compound; case; theory; remark; energy splitting of the two highest occupied bands at K [meV]; site-averaged interlayer electrostatic potential difference φ_upper − φ_lower [mV]
AbA BcB-stacked Janus bilayer MoSSe (S-Mo-Se/Se-Mo-S); under a normal load of 2 GPa, stacking sequence read from the bottom, uppercase = anion; rev-vdW-DF2 with spin-orbit coupling; not checked against measurements; 77; -57.4